DFT results

C on O's site with added H near the interface of amorphous SiO2 on amorphous InGaZnO4, 2.2 Å into the amorphous InGaZnO4 from interface 2
functional: hybrid DFT (HSE06)
remark: one site in one model; one charge is only metastable; the glass itself may hold the carrier; includes a wider rearrangement of the stack; an unsure charge correction; this method missed its lab check
transition level above valence band of amorphous InGaZnO4 (+3/+2): 3.27 eV

C on O's site near the interface of amorphous Al2O3 on amorphous InGaZnO4, 6.3 Å into the amorphous InGaZnO4 from interface 2
functional: DFT (r2SCAN)
remark: one site in one model; one charge is only metastable; includes a wider rearrangement of the stack; a lower state of another sort isn't counted; an unsure charge correction; the same calculation in HSE06 missed its lab check
transition level above valence band of amorphous InGaZnO4 (+6/+4): 2.55 eV